Calculated properties

GGA-PBEsol predicts that V2NiTe4 in C2/m has a softest optical mode frequency at q = 0 (negative if unstable) of 63.42 cm^-1. GGA-PBEsol gives AlZn2SbSO5 in P1 a softest optical mode frequency at q = 0 (negative if unstable) of 72.35 cm^-1. r²SCAN predicts that ZrTi2ZnIn2 in I4/mmm has a softest optical mode frequency at q = 0 (negative if unstable) of 75.25 cm^-1. MACE-MPA-0 (machine-learned potential) gives YScO4 in Cm a softest optical mode frequency at q = 0 (negative if unstable) of 146.1 cm^-1. GGA-PBEsol gives Cs4SeTe in R-3m a softest optical mode frequency at q = 0 (negative if unstable) of 26.99 cm^-1, an average high-frequency dielectric constant of 3.674, an orientationally averaged refractive index in the long-wavelength limit of 1.917 and a signed birefringence (n_ε − n_ω) of 0.003. MACE-MPA-0 (machine-learned potential) gives VZrHf2N4 in P3m1 a softest optical mode frequency at q = 0 (negative if unstable) of 84.82 cm^-1. DFT-LDA gives HfCaNa2Te4 in P2/m (at 8 GPa) a softest optical mode frequency at q = 0 (negative if unstable) of 47.64 cm^-1. BEEF-vdW gives SnWS4 in P2/m a softest optical mode frequency at q = 0 (negative if unstable) of -52.14 cm^-1. r²SCAN predicts that IrPbRbH6 in P3m1 (on the lattice of CsPbIrH6) has a softest optical mode frequency at q = 0 (negative if unstable) of 57.61 cm^-1, an average high-frequency dielectric constant of 4.336, an orientationally averaged refractive index in the long-wavelength limit of 2.082 and a signed birefringence (n_ε − n_ω) of -0.509. GGA-PBEsol predicts that LiO in P42/mnm has a softest optical mode frequency at q = 0 (negative if unstable) of 97.42 cm^-1. GGA-PBEsol predicts that Zn2MgAs2 in P-3m1 (on the lattice of MgZn2P2) has a softest optical mode frequency at q = 0 (negative if unstable) of 86.44 cm^-1. MACE-MPA-0+D3(BJ) (machine-learned potential) predicts that ε-indium(II) selenide (+1.5% uniaxial strain along [11-20]) has a softest optical mode frequency at q = 0 (negative if unstable) of 16.50 cm^-1. BEEF-vdW predicts that Al2RuCu in Fm-3m (on the lattice of Ti2RuCu) has a softest optical mode frequency at q = 0 (negative if unstable) of 112.6 cm^-1. PET-MAD-S 1.6 (machine-learned potential) gives c-boron monophosphide (-0.8% uniaxial strain along [001]) a softest optical mode frequency at q = 0 (negative if unstable) of 807.6 cm^-1. HSE predicts that Ni5Hf in Cmmm (on the lattice of HfPd5) (remark: doubtful) has a softest optical mode frequency at q = 0 (negative if unstable) of -394.7 cm^-1. GGA-PBEsol predicts that Zn2Pd3Nb in P4/mmm has a softest optical mode frequency at q = 0 (negative if unstable) of 87.39 cm^-1, a phonon-limited basal-plane resistivity at 300 K of 13.49 uOhm cm, a phonon-limited resistivity along the c axis at 300 K of 13.29 uOhm cm, an electron-phonon coupling constant λ of 0.320 and an electronic mean free path ℓ at 300 K of 10.92 nm. GGA-PBEsol predicts that Sn2Ni3Pd2 in R-3m has a softest optical mode frequency at q = 0 (negative if unstable) of 66.06 cm^-1. GGA-PBEsol predicts that MgNaTeI in P3m1 has a softest optical mode frequency at q = 0 (negative if unstable) of 40.25 cm^-1, an average high-frequency dielectric constant of 4.601, an isotropic average of the lattice thermal conductivity tensor at 300 K of 1.023 W/(m K), a phonon thermal conductivity perpendicular to the c-axis at 300 K of 1.095 W/(m K), a κ_L along the c axis at 300 K of 0.878 W/(m K) and a direction-averaged lattice contribution to the thermal conductivity at 300 K with every element isotopically pure of 1.032 W/(m K). r²SCAN predicts that vanadium disilicide (VSi2) in Fddd (-1.5% biaxial strain in the (100) plane) has a softest optical mode frequency at q = 0 (negative if unstable) of 207.4 cm^-1. PET-OMat-S (machine-learned potential) predicts that Ta3NbTi2N6 in R3 has a softest optical mode frequency at q = 0 (negative if unstable) of 123.4 cm^-1. HSE gives HfCu2P2 in P-3m1 (at 4 GPa) a softest optical mode frequency at q = 0 (negative if unstable) of 115.2 cm^-1. GGA-PBEsol gives rutile iridium(IV) oxide (+3.38% shear strain between [100] and [001]) a softest optical mode frequency at q = 0 (negative if unstable) of 176.7 cm^-1. GGA-PBEsol gives CaMgAu2Ga in I-4m2 a softest optical mode frequency at q = 0 (negative if unstable) of 60.88 cm^-1, a phonon-limited basal-plane resistivity at 300 K of 14.90 uOhm cm, a phonon-limited resistivity along the c axis at 300 K of 16.32 uOhm cm, an electron-phonon coupling constant λ of 0.447 and an electronic mean free path ℓ at 300 K of 7.808 nm. GGA-PBEsol predicts that BaTiIrIn in F-43m has a softest optical mode frequency at q = 0 (negative if unstable) of 70.79 cm^-1. GFN1-xTB (tight binding) gives Al2Ga2As3Sb in C2 a softest optical mode frequency at q = 0 (negative if unstable) of 41.80 cm^-1. HSE gives MnCr3Ta2 in R-3m (on the lattice of Ta2V3Mn) a softest optical mode frequency at q = 0 (negative if unstable) of 82.12 cm^-1. MACE-MPA-0 (machine-learned potential) gives Zr4Au in I4/mmm a softest optical mode frequency at q = 0 (negative if unstable) of 68.45 cm^-1. HSE gives rock salt hafnium(III) nitride in Fm-3m (+1.8% shear strain between [001] and [110]) a softest optical mode frequency at q = 0 (negative if unstable) of 504.7 cm^-1. PET-OMat-S (machine-learned potential) gives InRh3Ca2 in R-3m a softest optical mode frequency at q = 0 (negative if unstable) of 61.79 cm^-1. HSE predicts that CoRuZrSc in F-43m (remark: doubtful: a missing or small moment may come from starting with too little spin, or none) has a softest optical mode frequency at q = 0 (negative if unstable) of 193.7 cm^-1. GGA-PBEsol predicts that Pt2SeS in Fmmm (-2.25% uniaxial strain along [100], other dimensions held) has a softest optical mode frequency at q = 0 (negative if unstable) of 63.87 cm^-1. r²SCAN predicts that ZnCdSnO3 in P-3m1 has a softest optical mode frequency at q = 0 (negative if unstable) of -119.3 cm^-1.